DFT results

tetragonal magnesium selenide (MgSe) in P4_2/mnm by optB88-vdW => lowest optical phonon at the zone centre (negative if imaginary) 33.90 cm⁻¹
cubic HfCu3S4 in P-43m, with the lattice vectors of HfAg3S4 by r²SCAN => lowest optical phonon at the zone centre (negative if imaginary) -97.14 cm⁻¹
Nb3Pt2 in I4/mmm by PET-OMat-S (machine-learned potential) => lowest optical phonon at the zone centre (negative if imaginary) 69.43 cm⁻¹
PtAu3 in C2/m, +2.4% biaxial strain in the (001) plane by HSE => lowest optical phonon at the zone centre (negative if imaginary) 45.24 cm⁻¹
monoclinic ditin trioxide (Sn2O3) in C2/m, biaxial ε_∥ = -2%, (001) plane by HSE06+D3(BJ) => lowest optical phonon at the zone centre (negative if imaginary) 78.71 cm⁻¹
trigonal Al2BAs3 in P3m1, ε_[0001] = +1%, uniaxial by r²SCAN => lowest optical phonon at the zone centre (negative if imaginary) 71.50 cm⁻¹, mean lattice thermal conductivity at 300 K 35.98 W/(m K), lattice thermal conductivity across the c axis at 300 K 38.18 W/(m K), lattice thermal conductivity along the c axis at 300 K 31.58 W/(m K), mean lattice thermal conductivity at 300 K with a single isotope of each element 36.16 W/(m K)
SrCO3 in R3m by GGA-PBEsol => lowest optical phonon at the zone centre (negative if imaginary) 120.7 cm⁻¹, mean electronic relative permittivity 2.908, long-wavelength refractive index (mean over directions) 1.705, birefringence (extraordinary less ordinary index) -0.209; vs measured: SrCO3 (Pnma): refractive index = 1.61 (at 589 nm); SrCO3 (strontianite, Pnma): size of the birefringence = 0.148 (at 589 nm, gamma minus alpha)
tetragonal Ba2ZrS2Te2 in I4/mmm by GGA-PBEsol => lowest optical phonon at the zone centre (negative if imaginary) 49.56 cm⁻¹